Computed values

Ni on the Si site at the Si-terminated NiSi2(111)/Si-terminated 3C-SiC(111) coincidence interface, antisite at the most stable site, one per 1.13 nm², 9:13 coincidence cell, 13.9° rotation, SiC strained by 2.9% and 2.9% by DFT (r2SCAN) (remark: an idealized interface, with no sites tried inside the SiC) → closest Ni-Si contact of the antisite atom 2.28 Å, minimum Ni-Ni interatomic distance measured from the antisite atom 2.45 Å, Ni-antisite Bader charge -0.21 e, Voronoi cell volume of the Ni antisite atom 12.9 Å^3